Calculated properties

| formula | symmetry | method | remark | result |
|---|---|---|---|---|
| LiBa4LaIr2O12 | R-3m | r2SCAN | - | energy to give off O2 3.65 eV per molecule; mass that the first step gives off as O2 2.8 % |
| MgSn2VO6 | R-3, no. 148 | r²SCAN+U | - | theoretical least direct gap 0.35 eV |
| SnVF4 | C2/m | r²SCAN+U+rVV10 | - | formation energy -2.61 eV/atom |
| CaMnAs | P4/nmm, no. 129 | r2SCAN | the magnetic order is undecided | magnetic moment 1.33 μB/atom |